With r²SCAN on HSE06 geometries, we obtain for the C-Nb pair (C_O–Nb_Hf) in baddeleyite-type hafnium dioxide (charge 0, spin 1/2, on the O site with 4 Hf at a mean 2.20 Å, about C1 symmetry, nucleus: Hf with 6 O at 2.03 to 2.28 Å and 1 C at 2.26 Å, 2.26 Å from the atom with the most spin) (remark: this charge is never the stable one) a net spin on the atom (in its Voronoi cell) of 0.020 electrons.
With PBEsol on HSE06 geometries, we obtain for Ga on Si's site next to Zr on Si's site in alpha-quartz SiO2 (P3221) (charge 0, spin 1/2, about C1 symmetry, nucleus: Si with 4 O at 1.61 to 1.63 Å, 3.21 Å from the atom with the most spin) (remark: HSE06, which gave the structure, may spread the hole too far) a net spin on the atom (in its Voronoi cell) of 0.000 electrons.
With r²SCAN on HSE06 geometries, we obtain for the Ga-H pair (Ga_Si–H_i) in 4H-silicon carbide (#186) (4H polytype, charge -1, spin 1/2, on the quasi-cubic site of Si, about Cs symmetry, nucleus: Si with 4 C at 1.85 to 1.90 Å, 3.9 Å from the atom with the most spin, mean of 2 alike) (remark: this charge is never the stable one) a net spin on the atom (in its Voronoi cell) of 0.020 electrons.
Calculations on a substitutional Au dopant paired with a vanadium interstitial in c-silicon (charge +2, spin 1, about C2v symmetry, nucleus: Si with 4 Si at 2.35 to 2.36 Å, 4.8 Å from the atom with the most spin, mean of 2 alike) with DD-PBE0 on HSE06 geometries yield a net spin on the atom (in its Voronoi cell) of -0.002 electrons.
With DD-PBE0 on HSE06 geometries, we obtain for the O-Si pair (O_P–Si_Ga) in 3C-gallium(III) phosphide (charge -1, spin 1/2, about C1 symmetry, nucleus: Ga with 4 P at 2.37 to 2.39 Å, 4.25 Å from the atom with the most spin) (remark: this charge is never the stable one) a net spin on the atom (in its Voronoi cell) of 0.029 electrons.
With HSE06, we obtain for the Hf-H pair (Hf_Al–H_i) in sapphire (aluminium oxide) (charge -1, spin 1/2, about C1 symmetry, nucleus: Hf with 1 H at 1.76 Å and 6 O at 2.07 to 2.21 Å, part of the defect and with the most spin) a net spin on the atom (in its Voronoi cell) of 0.584 electrons, a net s spin on the atom (in its PAW sphere) of 0.003 electrons, a net p spin on the atom (in its PAW sphere) of 0.006 electrons and a net d spin on the atom (in its PAW sphere) of 0.592 electrons.
Calculations on the F-Y pair (F_O–Y_Hf) in hafnon (hafnium orthosilicate) (charge +1, spin 1/2, about Cs symmetry, nucleus: Y with 7 O at 2.16 to 2.45 Å and 1 F at 2.30 Å, part of the defect, 2.45 Å from the atom with the most spin) with PBEsol on HSE06 geometries yield a net spin on the atom (in its Voronoi cell) of -0.003 electrons.
Calculations on the F-Sc pair (F_O–Sc_Hf) in HZO (#7) (polar orthorhombic phase, Hf and Zr in alternate (001) planes, charge -1, spin 1/2, on the O site with 2 Hf and 1 Zr at a mean 2.11 Å, about C1 symmetry, nucleus: Hf with 7 O at 2.06 to 2.32 Å, 3.26 Å from the atom with the most spin) with HSE06 yield a net spin on the atom (in its Voronoi cell) of 0.080 electrons, a net p spin on the atom (in its PAW sphere) of 0.001 electrons and a net d spin on the atom (in its PAW sphere) of 0.068 electrons.
Calculations on Be on Al's site next to a vacancy of N in wurtzite AlN (P63mc) (charge -1, spin 1/2, about Cs symmetry, nucleus: Al with 4 N at 1.86 to 1.91 Å, 5.86 Å from the atom with the most spin, mean of 2 alike) with HSE06 yield a net spin on the atom (in its Voronoi cell) of 0.009 electrons, a net s spin on the atom (in its PAW sphere) of 0.002 electrons, a net p spin on the atom (in its PAW sphere) of 0.003 electrons and a net d spin on the atom (in its PAW sphere) of 0.001 electrons.
With DD-PBE0 on HSE06 geometries, we obtain for the Sr-Y pair (Sr_La–Y_La) in A-type lanthanum(III) oxide (charge 0, spin 1/2, about C1 symmetry, nucleus: Y with 6 O at 2.21 to 2.47 Å, part of the defect, 2.42 Å from the atom with the most spin) (remark: a lower, rearranged state exists) a net spin on the atom (in its Voronoi cell) of -0.014 electrons.
With HSE06, we obtain for Ni on Si's site in zinc-blende SiGe (F-43m) (an ordered alloy, charge +1, spin 1/2, about C3v symmetry, nucleus: Si with 4 Ge at 2.40 Å, 7.84 Å from the atom with the most spin, mean of 3 alike) (remark: sensitive to the k-mesh) a net spin on the atom (in its Voronoi cell) of 0.009 electrons, a net s spin on the atom (in its PAW sphere) of 0.001 electrons and a net p spin on the atom (in its PAW sphere) of 0.003 electrons.
Calculations on the Ge-Ta pair (Ge_Zr–Ta_Zr) in monoclinic zirconium oxide (charge 0, spin 1/2, about C1 symmetry, nucleus: Ta with 7 O at 1.96 to 2.25 Å, part of the defect, 3.89 Å from the atom with the most spin) with r²SCAN on HSE06 geometries (remark: this charge is never the stable one) yield a net spin on the atom (in its Voronoi cell) of 0.009 electrons.
With r²SCAN on HSE06 geometries, we obtain for In on C's site in C (Fd-3m) (charge +1, spin 1, about C3v symmetry, nucleus: C with 4 C at 1.52 to 1.54 Å, 3.67 Å from the atom with the most spin, mean of 6 alike) a net spin on the atom (in its Voronoi cell) of 0.013 electrons.